crystal  space group  functional  result
CaSbY  #139  r2SCAN+rVV10  mean atoms-in-molecules (AIM) basin volume for Ca 15.7 Å³; mean atoms-in-molecules (AIM) basin volume for Y 21.9 Å³; mean atoms-in-molecules (AIM) basin volume for Sb 46.1 Å³
La5RhIn2  Pbam  r2SCAN meta-GGA  mean atoms-in-molecules (AIM) basin volume for La 27.9 Å³; mean atoms-in-molecules (AIM) basin volume for Rh 34.9 Å³; mean atoms-in-molecules (AIM) basin volume for In 41.7 Å³
LaAl2C2  P-3m1  r2SCAN meta-GGA  mean atoms-in-molecules (AIM) basin volume for La 20.8 Å³; mean atoms-in-molecules (AIM) basin volume for Al 4.8 Å³; mean atoms-in-molecules (AIM) basin volume for C 19.9 Å³
C₁₄H₁₀F₆N₆  #15  r2SCAN+rVV10  mean atoms-in-molecules (AIM) basin volume for C 8.1 Å³; mean atoms-in-molecules (AIM) basin volume for H 6.3 Å³; mean atoms-in-molecules (AIM) basin volume for N 13.0 Å³; mean atoms-in-molecules (AIM) basin volume for F 15.2 Å³